Simulation summary

* CuCrS2 (R3m), neutral S-on-Cu antisite, 28-atom cell: r2SCAN meta-GGA M_tot per cell 20 μ_B, maximum site-projected spin moment 2.785 μ_B